First-principles data

formula	symmetry	theory	mh* (harmonic average over directions) [m0]
tetragonal Rb2HgSnSe4	#121	HLE16	1.268